crystal & space group & system & theory & result & experiment \\
\hline
Ba3 O9 Sr1 Ta2 & P$\bar{3}$m1 & - & HSE06 & calculated direct gap E$_g$^dir 5.07 eV & - \\
NiSeS & P213 & double counting: following, kelvin: 600 & PBEsol+DMFT at 600 K & magnetic-ion contribution to the states at the poorer edge of the DMFT gap (0 if there is no gap or a wide band sets it) 0.0 % & - \\
Sr1 Zn1 & P6$_3$/mmc & - & r2SCAN & cell volume per atom 32 Å³/atom & - \\
BaIrIn2 & Cmcm & - & r2SCAN+rVV10 & bandwidth of hyperbolic dispersion 0.00 eV; chroma in the L*a*b* color space 5; lightness L* 75; a* (+ red, − green) 3; b* color value (+ yellow, − blue) 4; lowest principal plasma energy 2.59 eV & - \\
O2 S2 Sb2 Sr1 & C2/m & - & r2SCAN+rVV10 & cell volume per atom 22 Å³/atom & - \\
Mn4 S3 Se1 & P4/mmm & - & r2SCAN+rVV10 & cell volume per atom 18 Å³/atom & - \\
C3 S1 Zr4 & R$\bar{3}$m & - & PBEsol & heat of formation -1.2 eV per atom & - \\
Li$_2$WO$_4$-IV & C2/c & - & HSE06 & calculated E$_{gap}$ 5.3 eV & Li2WO4 (R-3): optical gap = 3.5 eV (indirect-transition Tauc fit, Kubelka-Munk Tauc plot) \\